hexagonal Nb2BAs (P63/mmc, hexagonal) by r2SCAN → ΔHf -0.80 eV/atom
orthorhombic Rh3Tc4B4 (Fmmm, orthorhombic) by r2SCAN → ΔHf -0.14 eV/atom
orthorhombic AuNaTe (Pmma, orthorhombic) by r2SCAN → ΔHf -0.61 eV/atom
BiB3S6 (R3) by r²SCAN+rVV10 → ΔHf -0.43 eV/atom